Simulation summary

Within PET-OMat-S (machine-learned potential), TiMoN (P3m1) (remark: without LO-TO splitting) is found to have a highest optical phonon frequency at Γ of 577 cm-1.